Computed values

1. Ru(0001) substrate with a pseudomorphic Fe coating, 3 monolayers: r²SCAN+rVV10 work function, φ 4.60 eV, d_min(first layer–Ru_sub) 2.59 Å, net atomic charge from Bader analysis, per first-layer atom 0.18 e, top-layer spin magnetic moment per atom (Hirshfeld, absolute value) 3.05 μ_B, top-layer εd relative to EF -1.31 eV
2. OH adlayer on the Co/Si-terminated CoSi2(110) surface, in-plane cell area 1.21 nm²: rev-vdW-DF2 (remark: the surface itself rearranges; at best metastable in rev-vdW-DF2; may be far too high, as forms that rebuild the surface were set aside) work function for an areal density of 14.8 adsorbates per nm² 3.91 eV, layer-averaged Bader charge of the adsorbates at a surface density of 14.8 nm⁻² -0.77 e
3. AlNi (space group Pm-3m), free-standing (100) slab, 0.72 nm thick,, thickness 5 atomic layers, two Al-terminated surfaces, plus an ordered top-side N adlayer, areal density 6.1 at./nm²: RPBE on rescaled r²SCAN geometries (remark: this method missed its lab check on elements' work functions) work function Φ averaged over both faces 4.04 eV
4. layer of P adatoms on the Si-terminated (112) surface of tetragonal MoSi2, in-plane cell area 1.24 nm²: rev-vdW-DF2 (remark: the surface itself rearranges; lies above a mixture of thinner and denser layers in rev-vdW-DF2) work function for an areal density of 9.7 adsorbates per nm² 5.21 eV, layer-averaged Bader charge of the adsorbates at a surface density of 9.7 nm⁻² -0.77 e
5. CHC adlayer on the Si-terminated Mo5Si3(110) surface, in-plane cell area 1.01 nm²: rev-vdW-DF2 (remark: the surface itself rearranges; lies above a mixture of thinner and denser layers in rev-vdW-DF2) work function for an areal density of 6.0 adsorbates per nm² 4.05 eV, layer-averaged Bader charge of the adsorbates at a surface density of 6.0 nm⁻² -1.38 e
6. CN adlayer on the Si-terminated Mo3Si(110) surface, in-plane cell area 1.35 nm²: rev-vdW-DF2 (remark: the surface itself rearranges) work function for an areal density of 8.9 adsorbates per nm² 7.13 eV, layer-averaged Bader charge of the adsorbates at a surface density of 8.9 nm⁻² -1.12 e
7. an adlayer of acac on Al/Co-terminated CoAl(110), 1.6 nm² cell, acac: acetylacetonate: rev-vdW-DF2 (remark: at best metastable in rev-vdW-DF2) work function for an areal density of 2.5 adsorbates per nm² 3.51 eV, layer-averaged Bader charge of the adsorbates at a surface density of 2.5 nm⁻² -1.85 e
8. AlRu (space group Pm-3m), free-standing (110) slab, 2.95 nm thick,, 14-atomic-layer slab, ordered F adsorption on the top side at a coverage of 7.9 × 10¹⁴ atoms/cm²: PBEsol on rescaled r²SCAN geometries (remark: this method missed its lab check on elements' work functions) work function Φ averaged over both faces 4.95 eV